DFT results

crystal & method & remark & result \\
\hline
a-Sb0.29Te0.71 & r2SCAN+rVV10 & a learned potential made the glass & harmonic vibrational heat capacity per unit mass at 500 K 0.197 J/(g K); harmonic vibrational heat capacity per unit mass at 600 K 0.197 J/(g K) \\
Ni0.71Si0.06P0.23 metallic glass & r²SCAN & a learned potential made the glass & harmonic vibrational heat capacity per unit mass at 500 K 0.473 J/(g K); harmonic vibrational heat capacity per unit mass at 600 K 0.479 J/(g K) \\
amorphous silicon magnesium oxynitride (Mg/(Si+Mg) = 0.13, N/(N+O) = 0.8) & r2SCAN+rVV10 & a learned potential made the glass & harmonic vibrational heat capacity per unit mass at 500 K 0.970 J/(g K); harmonic vibrational heat capacity per unit mass at 600 K 1.04 J/(g K) \\
Co0.65Hf0.14Cr0.06B0.15 metallic glass & r²SCAN & a learned potential made the glass & harmonic vibrational heat capacity per unit mass at 500 K 0.350 J/(g K); harmonic vibrational heat capacity per unit mass at 600 K 0.355 J/(g K) \\
a-Si0.62B0.21Zr0.17O1.895 & r2SCAN+rVV10 & a learned potential made the glass & harmonic vibrational heat capacity per unit mass at 500 K 0.865 J/(g K); harmonic vibrational heat capacity per unit mass at 600 K 0.921 J/(g K) \\
Ta–Si metallic glass (80 at.% Ta and 20 at.% Si) & r²SCAN & a learned potential made the glass & harmonic vibrational heat capacity per unit mass at 500 K 0.162 J/(g K); harmonic vibrational heat capacity per unit mass at 600 K 0.163 J/(g K) \\
amorphous Hf71Ti29 oxide & r2SCAN+rVV10 & a learned potential made the glass & harmonic vibrational heat capacity per unit mass at 500 K 0.385 J/(g K); harmonic vibrational heat capacity per unit mass at 600 K 0.398 J/(g K) \\
a-In0.53Ge0.28Ga0.19O1.64 & r2SCAN+rVV10 & a learned potential made the glass & harmonic vibrational heat capacity per unit mass at 100 K 0.181 J/(g K); harmonic vibrational heat capacity per unit mass at 150 K 0.264 J/(g K); harmonic vibrational heat capacity per unit mass at 200 K 0.328 J/(g K); harmonic vibrational heat capacity per unit mass at 250 K 0.376 J/(g K); harmonic vibrational heat capacity per unit mass at room temperature 0.412 J/(g K); harmonic vibrational heat capacity per unit mass at 400 K 0.459 J/(g K) \\
a-Si0.64B0.36O1.82 & r2SCAN+rVV10 & a learned potential made the glass & harmonic vibrational heat capacity per unit mass at 100 K 0.287 J/(g K); harmonic vibrational heat capacity per unit mass at 150 K 0.436 J/(g K); harmonic vibrational heat capacity per unit mass at 200 K 0.565 J/(g K); harmonic vibrational heat capacity per unit mass at 250 K 0.677 J/(g K); harmonic vibrational heat capacity per unit mass at room temperature 0.774 J/(g K); harmonic vibrational heat capacity per unit mass at 400 K 0.928 J/(g K) \\
a-Si-H (42 at.% H, balance Si, ρ = 1.776 g/cm³) & r2SCAN+rVV10 & a learned potential made the glass & harmonic vibrational heat capacity per unit mass at 500 K 1.14 J/(g K); harmonic vibrational heat capacity per unit mass at 600 K 1.20 J/(g K) \\
amorphous Si0.82Ge0.1Ca0.08Ox & r2SCAN+rVV10 & a learned potential made the glass; the cells have voids & harmonic vibrational heat capacity per unit mass at 100 K 0.259 J/(g K); harmonic vibrational heat capacity per unit mass at 150 K 0.400 J/(g K); harmonic vibrational heat capacity per unit mass at 200 K 0.517 J/(g K); harmonic vibrational heat capacity per unit mass at 250 K 0.614 J/(g K); harmonic vibrational heat capacity per unit mass at room temperature 0.695 J/(g K); harmonic vibrational heat capacity per unit mass at 400 K 0.818 J/(g K) \\
amorphous Si76H24 at 2.041 g/cm³ & r2SCAN+rVV10 & a learned potential made the glass & harmonic vibrational heat capacity per unit mass at 100 K 0.312 J/(g K); harmonic vibrational heat capacity per unit mass at 150 K 0.488 J/(g K); harmonic vibrational heat capacity per unit mass at 200 K 0.629 J/(g K); harmonic vibrational heat capacity per unit mass at 250 K 0.733 J/(g K); harmonic vibrational heat capacity per unit mass at room temperature 0.808 J/(g K); harmonic vibrational heat capacity per unit mass at 400 K 0.903 J/(g K) \\
a-Ge0.05Sb0.17Se0.78 & r2SCAN+rVV10 & a learned potential made the glass & harmonic vibrational heat capacity per unit mass at 100 K 0.214 J/(g K); harmonic vibrational heat capacity per unit mass at 150 K 0.248 J/(g K); harmonic vibrational heat capacity per unit mass at 200 K 0.265 J/(g K); harmonic vibrational heat capacity per unit mass at 250 K 0.273 J/(g K); harmonic vibrational heat capacity per unit mass at room temperature 0.278 J/(g K); harmonic vibrational heat capacity per unit mass at 400 K 0.283 J/(g K) \\
amorphous Ti47Zr27Ni26 & r²SCAN & a learned potential made the glass & harmonic vibrational heat capacity per unit mass at 100 K 0.253 J/(g K); harmonic vibrational heat capacity per unit mass at 150 K 0.320 J/(g K); harmonic vibrational heat capacity per unit mass at 200 K 0.351 J/(g K); harmonic vibrational heat capacity per unit mass at 250 K 0.367 J/(g K); harmonic vibrational heat capacity per unit mass at room temperature 0.377 J/(g K); harmonic vibrational heat capacity per unit mass at 400 K 0.386 J/(g K) \\
a-As0.2Te0.53S0.27 & r2SCAN+rVV10 & a learned potential made the glass & harmonic vibrational heat capacity per unit mass at 500 K 0.268 J/(g K); harmonic vibrational heat capacity per unit mass at 600 K 0.270 J/(g K) \\
a-Ge0.1Sb0.11Se0.79 & r2SCAN+rVV10 & a learned potential made the glass & harmonic vibrational heat capacity per unit mass at 500 K 0.295 J/(g K); harmonic vibrational heat capacity per unit mass at 600 K 0.297 J/(g K) \\
a-Si0.48Te0.23Se0.29 & r2SCAN+rVV10 & a learned potential made the glass & harmonic vibrational heat capacity per unit mass at 500 K 0.362 J/(g K); harmonic vibrational heat capacity per unit mass at 600 K 0.367 J/(g K) \\
a-Si0.23As0.11Te0.08Se0.58 & r2SCAN+rVV10 & a learned potential made the glass & harmonic vibrational heat capacity per unit mass at 100 K 0.215 J/(g K); harmonic vibrational heat capacity per unit mass at 150 K 0.262 J/(g K); harmonic vibrational heat capacity per unit mass at 200 K 0.291 J/(g K); harmonic vibrational heat capacity per unit mass at 250 K 0.309 J/(g K); harmonic vibrational heat capacity per unit mass at room temperature 0.320 J/(g K); harmonic vibrational heat capacity per unit mass at 400 K 0.333 J/(g K) \\
a-Zr0.51La0.26Ti0.12Si0.11O1.87 & r2SCAN+rVV10 & a learned potential made the glass & harmonic vibrational heat capacity per unit mass at 500 K 0.523 J/(g K); harmonic vibrational heat capacity per unit mass at 600 K 0.541 J/(g K) \\
a-SiO2–CaO (59.2 mol% SiO2, 40.8 mol% CaO) & r2SCAN+rVV10 & a learned potential made the glass & harmonic vibrational heat capacity per unit mass at 500 K 0.914 J/(g K); harmonic vibrational heat capacity per unit mass at 600 K 0.962 J/(g K) \\
a-Sb0.16S0.84 & r2SCAN+rVV10 & a learned potential made the glass & harmonic vibrational heat capacity per unit mass at 500 K 0.514 J/(g K); harmonic vibrational heat capacity per unit mass at 600 K 0.521 J/(g K) \\
Co0.66Fe0.2B0.14 metallic glass & r²SCAN & a learned potential made the glass & harmonic vibrational heat capacity per unit mass at 100 K 0.230 J/(g K); harmonic vibrational heat capacity per unit mass at 150 K 0.321 J/(g K); harmonic vibrational heat capacity per unit mass at 200 K 0.373 J/(g K); harmonic vibrational heat capacity per unit mass at 250 K 0.405 J/(g K); harmonic vibrational heat capacity per unit mass at room temperature 0.425 J/(g K); harmonic vibrational heat capacity per unit mass at 400 K 0.448 J/(g K) \\
a-Bi0.28Ti0.07Te0.65O1.86 & r2SCAN+rVV10 & a learned potential made the glass & harmonic vibrational heat capacity per unit mass at 500 K 0.371 J/(g K); harmonic vibrational heat capacity per unit mass at 600 K 0.381 J/(g K) \\
Ti0.58Ca0.24W0.06Si0.12 metallic glass & r²SCAN & a learned potential made the glass; the alloy has partly unmixed & harmonic vibrational heat capacity per unit mass at 100 K 0.286 J/(g K); harmonic vibrational heat capacity per unit mass at 150 K 0.370 J/(g K); harmonic vibrational heat capacity per unit mass at 200 K 0.412 J/(g K); harmonic vibrational heat capacity per unit mass at 250 K 0.435 J/(g K); harmonic vibrational heat capacity per unit mass at room temperature 0.448 J/(g K); harmonic vibrational heat capacity per unit mass at 400 K 0.462 J/(g K) \\